DFT results

formula  symmetry  method  result
GdSO4F  Pnma  r2SCAN  rms displacement at 298 K (Gd, a) 0.070 Å; rms displacement at 298 K (Gd, b) 0.078 Å; rms displacement at 298 K (Gd, c) 0.072 Å; rms displacement at 298 K (S, a) 0.080 Å; rms displacement at 298 K (S, b) 0.088 Å; rms displacement at 298 K (S, c) 0.067 Å
Ga2V3O8  C2/c  r²SCAN+U  rms displacement at 298 K (O, a) 0.072 Å; rms displacement at 298 K (O, b) 0.076 Å; rms displacement at 298 K (O, c) 0.072 Å
RaZnAsF  P4/nmm  r2SCAN  rms displacement at 298 K (F, c) 0.120 Å; rms displacement at 298 K (F, perpendicular to c) 0.110 Å
SnIn2MgO6  R3  r2SCAN  rms displacement at 298 K (Mg, c) 0.077 Å; rms displacement at 298 K (Mg, perpendicular to c) 0.071 Å; rms displacement at 298 K (In, c) 0.068 Å; rms displacement at 298 K (In, perpendicular to c) 0.061 Å; rms displacement at 298 K (Sn, c) 0.060 Å; rms displacement at 298 K (Sn, perpendicular to c) 0.056 Å